| crystal | system | theory | remark | Bader charge of Rh (ground state) [e] | Bader charge of Rh (with the core hole, counting its charge) [e] |
|---|---|---|---|---|---|
| bare Rh(111) | surface Rh atom (bonded to 9 Rh, and to W of the adsorbate; level with the adsorbate-free surface's top heavy atom) beside reacted W(CO)6 (split into C4O4W (on Rh) and 2 × CO (on Rh)), coverage 1.01 per nm² | r²SCAN on r²SCAN+rVV10 geometries | other products may be lower | -0.22 | -0.32 |